* Co2Ag2Cu [R3m], (11-20) surface plane, film thickness 8.0 Å: vdW-DF-C09 total magnetic moment per atom 0.67 μ_B/atom
* HfMo2N3 [P6_322]: r²SCAN+SOC (remark: doubtful: it includes the strain energy of another functional's geometry) E_f -0.87 eV/atom